Q: What does r²SCAN+rVV10 give for Cs3GeCl7 (P4/mbm)?
A: The mean electron mass is 2.60 m_e.

Q: What does r2SCAN meta-GGA give for double perovskite Sr2EuRuO6?
A: The mean electron mass is 7.90 m_e.

Task: estimate the r²SCAN+rVV10 result for monoclinic Sc2Br2Cl (C2/m).
Answer: mean electron mass 2.70 m_e

Q: What does r²SCAN+rVV10 give for orthorhombic KPbBr3 (Cmcm)?
A: The mean electron mass is 0.56 m_e.

Task: estimate the r2SCAN meta-GGA result for orthorhombic Nb2S2ICl (Imm2).
Answer: mean electron mass 1.60 m_e

Task: estimate the r2SCAN meta-GGA result for hexagonal diamond Si.
Answer: mean electron mass 0.28 m_e
In experiments on Si (phase not stated), the electron mass is 0.19 m_e (lowest value of the anisotropic mass).

Task: estimate the r2SCAN meta-GGA result for LuF3 (Pm-3m).
Answer: mean electron mass 0.63 m_e

Q: What does r2SCAN meta-GGA give for Ba4RuIr2O10 (Cmc21)?
A: The mean electron mass is 7.00 m_e.

Task: estimate the r²SCAN+rVV10 result for In(SH)Se (Cmc21).
Answer: mean electron mass 0.36 m_e

Q: What does r2SCAN meta-GGA give for triclinic MgNb4O10 (P1)?
A: The mean electron mass is 1.20 m_e.

Q: What does r2SCAN meta-GGA give for K5SiO4(OH) (C2/m)?
A: The mean electron mass is 0.53 m_e.

Task: estimate the r2SCAN meta-GGA result for monoclinic Cu2Ge(PO4)2(OH)2·4H2O (P2_1/c).
Answer: mean electron mass 23.00 m_e

Q: What does r²SCAN+rVV10 give for tetragonal Cs2PbI2Br2 (I4/mmm)?
A: The mean electron mass is 0.33 m_e.

Q: What does r2SCAN meta-GGA give for orthorhombic Y2HfS5 (Pnma)?
A: The mean electron mass is 0.74 m_e.

Q: What does r²SCAN+rVV10 give for monoclinic Sr2PaP3 (C2/m)?
A: The mean electron mass is 0.71 m_e.

Task: estimate the r²SCAN+rVV10 result for triclinic RbCu2SnCl8 (P-1).
Answer: mean electron mass 13.00 m_e